DFT results

SnZnO₂ (P4mm), 6 GPa | vdW-DF-cx | volume 14.1 Å³ per atom
TaTi3Si4 (Pmmm), -0.5% biaxial strain in the (100) plane | PET-OMat-S (machine-learned potential) | volume 15.0 Å³ per atom
Pb₄S₃Se (R3̄m) | PBE | volume 27.8 Å³ per atom
GeSiP₂ (R3m) | rev-vdW-DF2 | volume 23.3 Å³ per atom
kochkarite (Bi₄PbTe₇) (P3̄m1), under uniaxial strain of +2.4% in the [112̄0] direction | PBE+D3(BJ) | volume 33.9 Å³ per atom
MoW (Cmme), 3 GPa | EAM (force field) | volume 15.6 Å³ per atom
InSc₅N₆ (Cmmm), (001) in-plane biaxial strain of -3% | PBEsol | volume 10.9 Å³ per atom
GeSiN2O (P21), -1.5% biaxial strain in the (100) plane | SevenNet-0 (machine-learned potential) | volume 12.9 Å³ per atom